Calculated properties

single Co adatom on Cu(111) with 0.25 ML In substituted into the top layer; r2SCAN+rVV10 (remark: not checked against measurements; a lower route may have been missed; the added element's arrangement is assumed); barrier for exchange with a surface atom: 0.946 eV